DFT results

Sr₂MgAg [#225], Cd atom occupying a Mg lattice site, 1 in 8
functional: TM
average DOS within approximately ±0.4 eV of the Fermi level: 0.832 states/eV per atom

ordered CoNiSi₁.₅Ge₂.₅ [#8], neutral vacancy on the Si sublattice (site 3 of 3), 36-atom cell
functional: HISS
average DOS within approximately ±0.4 eV of the Fermi level: 0.221 states/eV per atom

CsCl-type RhAl, Re atom occupying a Rh lattice site, 1 in 16
functional: DFT (r2SCAN)
average DOS within approximately ±0.4 eV of the Fermi level: 0.207 states/eV per atom

antifluorite Mg₂Pb
functional: TM
average DOS within approximately ±0.4 eV of the Fermi level: 0.152 states/eV per atom

MoN [P63/mmc], Ce substituting for Mo (site 1 of 2), 1 in 16
functional: DFT (r2SCAN)
average DOS within approximately ±0.4 eV of the Fermi level: 0.388 states/eV per atom

Hf₄Nb₂TiC₇ [#44], vanadium atom occupying a Nb lattice site (site 1 of 2), 1 in 4
functional: hybrid DFT (HSE06)
average DOS within approximately ±0.4 eV of the Fermi level: 0.200 states/eV per atom

Pd3In7 [Im-3m], Au substituting for Pd, 1 in 12
functional: DFT (PBEsol)
remark: doubtful
average DOS within approximately ±0.4 eV of the Fermi level: 0.216 states/eV per atom

SrInP [#129]
functional: optB88-vdW
average DOS within approximately ±0.4 eV of the Fermi level: 0.295 states/eV per atom

Ru₃CoAl₄ [#123], neutral vacancy on the Ru sublattice (8-fold site), 32-atom cell
functional: r²SCAN+SOC
average DOS within approximately ±0.4 eV of the Fermi level: 0.604 states/eV per atom

gamma-MoC, Li atom occupying a Mo lattice site, 1 in 18
functional: DFT (r2SCAN)
average DOS within approximately ±0.4 eV of the Fermi level: 0.279 states/eV per atom

V₄GaC₃ [#194]
functional: DFT (PBEsol)
average DOS within approximately ±0.4 eV of the Fermi level: 0.405 states/eV per atom

TiAl₂ [#141], Mg atom occupying a Ti lattice site, 25% Mg
functional: HISS
average DOS within approximately ±0.4 eV of the Fermi level: 0.288 states/eV per atom

SrAg₇Zn₅ [#5], neutral vacancy on the Ag sublattice (next to 7 Ag, 1 Sr and 6 Zn), 26-atom cell
functional: DFT (r2SCAN)
average DOS within approximately ±0.4 eV of the Fermi level: 0.346 states/eV per atom

Ca₂Pt₃ZnSi₄ [#115], neutral Si self-interstitial, 40-atom cell
functional: HSEsol
average DOS within approximately ±0.4 eV of the Fermi level: 0.301 states/eV per atom

MnAl₁₂ [#204], Cd atom occupying an Al lattice site, 1 in 24
functional: HISS+SOC
average DOS within approximately ±0.4 eV of the Fermi level: 0.232 states/eV per atom

HfZr4N4 [I4/m], Bi substituting for Hf, 1 in 4
functional: hybrid DFT (HSE06)
average DOS within approximately ±0.4 eV of the Fermi level: 0.308 states/eV per atom

Rh3Cu [P-6m2], neutral Rh vacancy (next to 12 Rh), 36-atom cell
functional: DFT (PBEsol)
remark: doubtful: the average over energy may be far from the value at the Fermi level itself, and can even change the other way
average DOS within approximately ±0.4 eV of the Fermi level: 1.418 states/eV per atom

TaNb2 [Cmmm], neutral H interstitial, 24-atom cell
functional: TM
average DOS within approximately ±0.4 eV of the Fermi level: 1.279 states/eV per atom

HfPdAgIn [F-43m], Zn substituting for In, 1 in 8
functional: hybrid DFT (HSE06)
average DOS within approximately ±0.4 eV of the Fermi level: 0.341 states/eV per atom

Hf₃Zr₄TaN₈ [#166]
functional: r²SCAN+SOC
average DOS within approximately ±0.4 eV of the Fermi level: 0.317 states/eV per atom

Mg3Y3PdCuAl [P3], neutral Al-on-Y antisite, 27-atom cell
functional: DFT (PBEsol)
average DOS within approximately ±0.4 eV of the Fermi level: 0.674 states/eV per atom

La₆AsP₂Te₃ [#2], neutral P self-interstitial, 36-atom cell
functional: hybrid DFT (HSE06)
average DOS within approximately ±0.4 eV of the Fermi level: 0.337 states/eV per atom

Ti₆CuAl₅ [#65]
functional: DFT (PBEsol)
average DOS within approximately ±0.4 eV of the Fermi level: 0.907 states/eV per atom

Zr5RuSb3 [P63/mcm], neutral Sb vacancy, 36-atom cell
functional: optB88-vdW
average DOS within approximately ±0.4 eV of the Fermi level: 0.786 states/eV per atom